We ran SCAN+rVV10 on Bi2Se3 (No. 167) and found that its calculated electronic band gap is 0.61 eV. Experiment gives Bi2Se3 (tetradymite type, R-3m) a band gap of 0.28 eV.
We ran r²SCAN on In2AgZn (No. 6) (remark: without LO-TO splitting) and found that its highest optical phonon frequency at Γ is 170 cm⁻¹.
We ran r²SCAN on CsK3Ag2As2 (Pm) and found that its mean high-frequency relative permittivity is 6.192 and its long-wavelength index of refraction (isotropic average) is 2.489.
We ran r²SCAN on Au2AgCuIn2 (C2) and found that its electronic density of states near the Fermi level (within about 0.2 eV) is 0.246 states/eV per atom.